Calculated properties

fluorosilicate glass (SiOF) with 7% F (modelled as Si36F8O68), reaction Si-O + HF → Si-F + H-O of one molecule with one Si-O bond, at one 1.63 Å bond picked for a low product, with the attacked Si bonded to 4 O, and the leaving O to 2 Si at an angle of 123° to the bond by rev-vdW-DF2 on r2SCAN+rVV10 geometries (remark: barely checked against measurements; the glass is a bond-switching model; probably about 0.2 eV too low, to judge by coupled cluster on molecules) → barrier height ΔE‡ relative to the infinitely separated molecule and glass 0.71 eV, activation energy E$_{a}$ from the lowest-energy pre-reaction state at the bond 1.04 eV
gas-phase reaction In(dmap) → In + dmap, dmap: 1-dimethylamino-2-propoxo by ωB97M(2)//PBE0-D3(BJ) (remark: not checked against measurements; spin-orbit coupling is treated only roughly) → DH_298 (bond dissociation enthalpy) 381.2 kJ/mol
one Ga atom on free-standing monolayer 1H-MoS2 with two neighbouring S vacancies in the upper face by HSE06+rVV10 on r2SCAN+rVV10 geometries (remark: not checked against measurements) → out-of-plane diffusion barrier across the sheet from the top side, from the landing site 3.33 eV, energy barrier for penetration through the sheet from below, measured from the landing site 2.98 eV
the reaction AlH(N(CH3)2)* → Al(N(CH3)2)* + H* on W(110) by RPBE//rev-vdW-DF2 → E$_{TS}$ − E$_{IS}$, with the adsorbed reactant as initial state 0.06 eV
HfZrO4 (space group P21), C on O's site, an ordered alloy, on the 2a site with 2 Zr + 2 Hf + 4 O neighbours at a mean 2.38 Å by hybrid DFT (HSE06) (remark: an unsure finite-size correction; the host's gap may be too narrow) → ε(6+/4+) − E$_{v}$ 2.46 eV, E$_{c}$ − ε(6+/4+) 3.28 eV
the gas-phase silylation SiH(N(CH3)2)3 + SiH4 → CH3N(CH3)SiH(SiH3)N(CH3)CH3 + HN(CH3)2 by ωB97M-V//ωB97X-D3(BJ) → Eckart tunnelling factor κ at 100 °C for the highest TS 1, Eckart tunnelling factor κ at 200 °C for the highest TS 1, Eckart tunnelling factor κ at 300 °C for the highest TS 1, Eckart tunnelling factor κ at 400 °C for the highest TS 1
amorphous indium gallium zinc oxide with an atomic ratio of In:Ga:Zn = 4:1:1, O atom (bonded to 2 In and 1 Ga; 2.89 Å from the defect) at an O vacancy holding two H (charge 0; as two H on metals; the missing O was bonded to 2 In, 1 Ga and 1 Zn; nearest metals Ga at 2.0 Å, In at 2.4 Å, Zn at 2.4 Å, In at 2.5 Å and In at 3.2 Å) by DFT (r2SCAN) (remark: such values missed their lab check; a learned potential made the glass) → ¹⁷O quadrupole coupling C_Q (eQV_zz/h) 4.94 MHz, quadrupole asymmetry parameter η 0.32
a free-standing (101) film of 4 cation layers cut from polar orthorhombic (Pca21) ZrO2, polar axis c, with 1 × (OH⁻ added on the positive face and H⁺ added on the negative face) per 37 Å² cell by r2SCAN+rVV10 (remark: not checked against measurements) → mean d(M–O_2c) at the P⁻ surface 1.99 Å, avg. O Bader charge (bound to 2 cations, negative polar face) -1.25 e, mean d(M–O_3c) at the P⁻ surface 2.14 Å, avg. O Bader charge (bound to 3 cations, negative polar face) -1.32 e, mean metal–OH distance for OH bonded to 2 metal atoms at the negative polar face 2.23 Å, average Bader charge q$_{B}$ of OH bridging 2 cations on the negatively polarised face -0.70 e